DFT results

amorphous TiO2, one triplet O2 molecule, at one cell's lowest site, centred 2 Å from the nearest atom of the undisturbed glass, closest contact O to O 2.34 Å, at rest by r²SCAN+rVV10 (remark: a learned potential made the glass; the search can miss sites where the gas takes an electron or reacts) => net Bader charge on the molecule -0.06 e, proportion of the isolated molecule's spin that remains localised on it 0.95, separation of the bonded atoms in the molecule 1.223 Å, max. atomic displ. (host atoms) 0.46 Å, energy cost of deforming the glass 0.45 eV
silicon-rich amorphous SiN:H network in which H makes up 13% of the atoms (Si52N56H16 cell), one H2 molecule, at one cell's bottleneck, in a ring of 9 Si and 5 N atoms, centred 1.3 Å from the nearest atom of the undisturbed glass, closest contact H to H 1.91 Å, at the transition state by r²SCAN+rVV10 (remark: the glass is a bond-switching model) => net Bader charge on the molecule -0.04 e, separation of the bonded atoms in the molecule 0.745 Å, max. atomic displ. (host atoms) 1.26 Å, energy cost of deforming the glass 0.45 eV
amorphous ZrSiO4, one N2 molecule, at one cell's bottleneck, in a ring of 1 Zr, 6 Si and 7 O atoms, centred 1.69 Å from the nearest atom of the undisturbed glass, closest contact N to O 2.46 Å, at the transition state by r²SCAN+rVV10 (remark: a learned potential made the glass) => net Bader charge on the molecule -0.06 e, separation of the bonded atoms in the molecule 1.115 Å, max. atomic displ. (host atoms) 0.89 Å, energy cost of deforming the glass 0.77 eV
a-GeO2, one HF molecule, single-cell bottleneck, center-to-nearest-atom distance 3.02 Å in the pristine glass, closest approach 2.35 Å between H and O, evaluated at the transition state by r²SCAN+rVV10 (remark: a learned potential made the glass; a lower path may be missing) => net Bader charge on the molecule -0.01 e, separation of the bonded atoms in the molecule 0.936 Å, max. atomic displ. (host atoms) 0.17 Å, energy cost of deforming the glass 0.07 eV
a-GeS2, one CO molecule, static geometry at the minimum-energy site of one simulation cell, centre 2.98 Å from the closest atom of the guest-free glass, closest contact C···Ge = 2.40 Å by r²SCAN+rVV10 (remark: a learned potential made the glass) => net Bader charge on the molecule -0.07 e, separation of the bonded atoms in the molecule 1.140 Å, max. atomic displ. (host atoms) 0.21 Å, energy cost of deforming the glass 0.08 eV
amorphous SiCN:H dielectric whose H atomic fraction is 21% (represented by Si46N32C26H28), one HCl molecule, at one cell's bottleneck, in a ring of 10 Si, 6 C and 4 N atoms, centred 1.77 Å from the nearest atom of the undisturbed glass, closest contact H to H 1.42 Å, at the transition state by r²SCAN+rVV10 (remark: the glass is a bond-switching model; for the intact gas, which may also react with the glass) => net Bader charge on the molecule -0.05 e, separation of the bonded atoms in the molecule 1.314 Å, max. atomic displ. (host atoms) 0.64 Å, energy cost of deforming the glass 0.63 eV
a-GeSe2, one CH4 molecule, single-cell bottleneck, center-to-nearest-atom distance 2.13 Å in the pristine glass, closest approach 2.56 Å between H and Se, evaluated at the transition state by r²SCAN+rVV10 (remark: a learned potential made the glass) => net Bader charge on the molecule -0.05 e, maximum bond length in the molecule 1.090 Å, max. atomic displ. (host atoms) 1.19 Å, energy cost of deforming the glass 0.66 eV